[HSE06 on r2SCAN geometries] Sb-substituted cubic SrTiO3 (Pm-3m) ([Sb] = 2.1×10²¹ cm⁻³, 12.5% of Ti sites), periodically repeated neutral dopants, lattice constants fixed at the undoped r2SCAN values, no SOC (remark: not checked against measurements; forms that distort the whole host were lower): energy shift upon doping of the lowest component of the split valence band maximum = -0.375 eV, spectral weight of the lowest sublevel of the split valence band edge = 31 %, dopant-induced energy shift of the second-lowest-lying state split from the valence-band edge = -0.144 eV, VBM spectral weight (second split component from the bottom) = 69 %
[r2SCAN with a full core hole] a-In-Zn-O (cation ratio In:Zn = 1:5), O atom (neighbours Zn at 1.93 Å (which has 4 O), Zn at 1.96 Å (4 O), Zn at 1.99 Å (4 O), Zn at 2.28 Å (4 O)), no defects, quench #4, broadening = 1 eV, energy calibrated to expt. ZnO peak (remark: not checked against measurements; a learned potential made the glass): cross section at the 1st of 3 maxima in the O K-edge NEXAFS spectrum = 1.15 Mb, σ_peak (O K-edge, 2nd of 3 peaks) = 0.58 Mb, maximum cross-section of the 3rd of 3 peaks in the O K-edge absorption spectrum = 0.57 Mb
[HSE06 ΔSCF on r2SCAN+rVV10 geometries] amorphous SiO2 (OSiMe3: 2.1 nm⁻², OH: 2.1 nm⁻²), O atom (in C3H6O2; bonded to H and C; donating an H bond to O) of reacted EtCOOH (turned into C4H9O2 (with CH3 from the slab, on Si)), areal coverage of 0.69 per square nanometer (remark: not checked against measurements; one small patch, and a learned potential made the glass; the surface is metastable, as it has a lower form; other products may be lower): core-level O 1s binding-energy shift (relative to O bonded to H and C in gaseous EtCOOH) = -2.67 eV
[transition-state theory on HSE06-D3(BJ)//r2SCAN+rVV10 with a ωB97M-V cluster correction] (2×1) phase of H-covered Ge(001), reaction H* + H* → H2(g) (recombinative desorption) at neighbouring atoms of two dimers in one row (Ge-H and Sn-H), surface cell area 2.56 nm² (remark: r2SCAN+rVV10 missed its lab check on barriers): log10 of the rate constant in s⁻¹ at 300 °C = -2.8, log10 of the rate constant in s⁻¹ at 400 °C = -0.5, log10 of the rate constant in s⁻¹ at 500 °C = 1.3